Computed values

4H-carborundum, interstitial Fe atom (Feᵢ), 4H polytype, charge -2, no free-carrier scattering, 1e20 defects/cm³, averaged over directions; HSE06 (partly with r2SCAN force constants) + T-matrix and Boltzmann transport (remark: the same calculation in r2SCAN missed its lab check on dopants that give free carriers; the defect's scattering is probably a little low; from a small supercell, whose images affect the defect strongly); lattice thermal conductivity κ_L at 300 K for a boundary mean free path of 20 nm: 25.0 W m⁻¹ K⁻¹; lattice thermal conductivity κ_L at 300 K for a boundary mean free path of 100 nm: 52.5 W m⁻¹ K⁻¹; lattice thermal conductivity κ_L at 300 K for a boundary mean free path of 1000 nm: 97.1 W m⁻¹ K⁻¹